First-principles data

* BiRbSiS4 in P21/c: r2SCAN+rVV10 nearest neighbours (Si–S) 2.11 Å, nearest neighbours (Bi–S) 2.76 Å, nearest neighbours (Rb–S) 3.32 Å
* antiperovskite TlCa3N: r2SCAN nearest neighbours (Ca–N) 2.46 Å, nearest neighbours (Ca–Tl) 3.48 Å
* La8As3NSe4 in R-3m: r2SCAN+rVV10 nearest neighbours (La–N) 2.79 Å, nearest neighbours (La–As) 2.99 Å, nearest neighbours (La–Se) 3.04 Å
* BiSn2Ag in R-3m: r2SCAN+rVV10 nearest neighbours (Ag–Sn) 2.99 Å, nearest neighbours (Sn–Bi) 3.17 Å
* Zn2Au in Cmcm: r2SCAN nearest neighbours (Zn–Zn) 2.68 Å, nearest neighbours (Au–Zn) 2.70 Å
* PaGe3 in Pm-3m: r2SCAN nearest neighbours (Pa–Ge) 3.01 Å
* Ca3AgHf3F20 in P63/m: r2SCAN nearest neighbours (Hf–F) 1.99 Å, nearest neighbours (Ag–F) 2.11 Å, nearest neighbours (Ca–F) 2.21 Å
* SrZnVP2O8 in P-1: r2SCAN+U nearest neighbours (P–O) 1.50 Å, nearest neighbours (Zn–O) 1.93 Å, nearest neighbours (V–O) 2.10 Å, nearest neighbours (Sr–O) 2.54 Å
* C15H11NS in Cmc21: r2SCAN+rVV10 nearest neighbours (C–H) 1.08 Å, nearest neighbours (C–C) 1.21 Å, nearest neighbours (C–N) 1.35 Å, nearest neighbours (C–S) 1.76 Å
* Zr3HfSb2As2 in P3m1: r2SCAN nearest neighbours (Hf–As) 2.66 Å, nearest neighbours (Zr–As) 2.68 Å, nearest neighbours (Hf–Sb) 2.93 Å, nearest neighbours (Zr–Sb) 2.96 Å
* AlCaNaH6 in F-43m: r2SCAN nearest neighbours (Al–H) 1.72 Å, nearest neighbours (Ca–H) 2.53 Å, nearest neighbours (Na–H) 2.53 Å
* BaNaP3O6N3H3 in C2/m: r2SCAN nearest neighbours (N–H) 1.02 Å, nearest neighbours (P–O) 1.50 Å, nearest neighbours (Na–O) 2.31 Å, nearest neighbours (Ba–O) 2.68 Å